formula & space group & theory & remark & −ΔE_rxn for CO2 uptake [eV per molecule] \\
\hline
Re2Ba3O9 & #5 & HSE06 & the crystal is unstable & 2.01 \\